Computed values

## magnesium monoxide (No. 186)
WC results
remark: doubtful: it includes the strain energy of another functional's geometry
heat of formation: -2.64 eV/atom
experiment: MgO (Fm-3m): formation enthalpy = -601.6 kJ/mol (298 K, microcrystal)